compound; symmetry; case; functional; remark; result
hafnium; P6_3/mmc; rhodium on a hafnium site at an I2-type (0001) stacking fault; r2SCAN; -; "dNN(Rh), site closest to fault plane 2.703 angstrom; Rh nearest-neighbour distance far from the fault plane 2.641 angstrom; relaxation volume at a bulk-like site far from the fault plane -7.9 Å³"
single interstitial Rh atom in a-Zr2Al2O7; -; charge +1, mean over cells' lowest sites; r2SCAN; "this method missed its lab check; a learned potential made the glass"; d_min(Rh–X), X = any neighbouring atom 2.03 angstrom